Calculated properties

A vacancy of Ga in wurtzite GaN (P63mc) (net spin 0 μB at charge +1 and 1 μB at charge 0, in a metastable form at charge 0) was studied in DFT-HSE06 (remark: the spin is unsure; may be a broken-symmetry spin state; the carrier's state changes on the way, so the curve is extrapolated; the carrier changes its orbital on the way; from an extrapolated curve; such barriers missed their lab check, and real ones can be far lower), where its electron capture barrier Eb (classical, CCD, initial charge state q = +1) equals 2.22 eV.
C on Si's site next to interstitial Cl in diamond cubic Si (Fd-3m) (net spin 1 μB at charge 0 and 0 μB at charge -1, in a metastable form at charge 0) was studied in HISS (remark: it has rearranged away from the named sites; such barriers missed their lab check, and real ones can be far lower), where its electron capture barrier Eb (classical, CCD, initial charge state q = 0) equals 0.04 eV, its non-radiative electron-capture barrier by Marcus theory, starting from charge state 0 equals 0.03 eV and its Marcus barrier for valence-band hole capture by the -1 charge state equals 1.06 eV.
Within DFT-HSE06, a W dopant on a Hf site (W_Hf) in orthorhombic HfO₂ (hafnium oxide) (Pca2₁, No. 29) (net spin 0 μB at charge -4 and 1 μB at charge -5) (remark: one charge is never the lowest (negative U); an unsure charge correction; such barriers missed their lab check, and real ones can be far lower) is found to have an electron capture barrier Eb (classical, CCD, initial charge state q = -4) of 0.13 eV and a non-radiative electron-capture barrier by Marcus theory, starting from charge state -4 of 0.13 eV.
Within DD-r2SCAN, Hf on Al's site next to interstitial H in alpha-Al2O3 (R-3c) (net spin 0 μB at charge 0 and 1 μB at charge -1) (remark: from an extrapolated curve; such barriers missed their lab check, and real ones can be far lower) is found to have an electron capture barrier Eb (classical, CCD, initial charge state q = 0) of 0.03 eV.
Au on C's site in C (Fd-3m) (net spin 2 μB at charge -1 and 1 μB at charge -2) was studied in DFT-HSE06 (remark: from an extrapolated curve; such barriers missed their lab check, and real ones can be far lower), where its electron capture barrier Eb (classical, CCD, initial charge state q = -1) equals 0.62 eV.
Within DFT-HSE06, S on O's site in beta-Ga2O3 (C2/m) (on the O site with 3 Ga neighbours at a mean 1.91 Å, net spin 1 μB at charge +3 and 0 μB at charge +2) (remark: one charge is never the lowest (negative U); such barriers missed their lab check, and real ones can be far lower) is found to have an electron capture barrier Eb (classical, CCD, initial charge state q = +3) of 1.20 eV and a non-radiative electron-capture barrier by Marcus theory, starting from charge state +3 of 1.41 eV.
The C interstitial (Cᵢ) in baddeleyite (zirconia) (net spin 0 μB at charge +2 and 1 μB at charge +1) was studied in HISS (remark: one charge is never the lowest (negative U); the host also self-traps holes; such barriers missed their lab check, and real ones can be far lower), where its height of the crossing point above the initial-state minimum in the configuration coordinate diagram, hole capture at q = +1 equals 0.91 eV and its Marcus barrier for valence-band hole capture by the +1 charge state equals 1.15 eV.
Within DD-r2SCAN, the Y-vacancy pair (Y_Zr–Vac_O) in HfZrO₄ (HZO) (Pc, No. 7) (on the O site with 1 Hf + 2 Zr neighbours at a mean 2.11 Å, net spin 1 μB at charge -2 and 0 μB at charge -3) (remark: one charge is never the lowest (negative U); the pair isn't bound at some charges; such barriers missed their lab check, and real ones can be far lower) is found to have an electron capture barrier Eb (classical, CCD, initial charge state q = -2) of 0.01 eV and a non-radiative electron-capture barrier by Marcus theory, starting from charge state -2 of 0.02 eV.
N on O's site in HfSiO4 (I41/amd) (net spin 1 μB at charge +4 and 2 μB at charge +3) was studied in DD-r2SCAN (remark: it has rearranged away from the named sites; the same atoms are lower as another defect; one charge is never the lowest (negative U); the spin is unsure; one vibration describes it poorly; from an extrapolated curve; such barriers missed their lab check, and real ones can be far lower), where its height of the crossing point above the initial-state minimum in the configuration coordinate diagram, hole capture at q = +3 equals 0.50 eV.
Zn on Ti's site in tetragonal SrTiO3 (I4/mcm) (net spin 1 μB at charge -1 and 0 μB at charge -2) was studied in DD-r2SCAN (remark: one charge is never the lowest (negative U); depends on the cell's size; may include a distortion of the host itself; such barriers missed their lab check, and real ones can be far lower), where its electron capture barrier Eb (classical, CCD, initial charge state q = -1) equals 0.57 eV.
Al on Si's site next to interstitial H in 4H-SiC (P63mc) (on the quasi-cubic site of Si, net spin 1 μB at charge -1 and 0 μB at charge -2) was studied in DD-r2SCAN (remark: one charge is never the lowest (negative U); the pair isn't bound at some charges; such barriers missed their lab check, and real ones can be far lower), where its electron capture barrier Eb (classical, CCD, initial charge state q = -1) equals 0.26 eV, its non-radiative electron-capture barrier by Marcus theory, starting from charge state -1 equals 0.32 eV and its Marcus barrier for valence-band hole capture by the -2 charge state equals 0.32 eV.
A Cr dopant on a B site (Cr_B) in zincblende boron nitride (net spin 3 μB at charge 0 and 4 μB at charge -1) was studied in HISS (remark: such barriers missed their lab check, and real ones can be far lower), where its electron capture barrier Eb (classical, CCD, initial charge state q = 0) equals 0.91 eV and its non-radiative electron-capture barrier by Marcus theory, starting from charge state 0 equals 0.80 eV.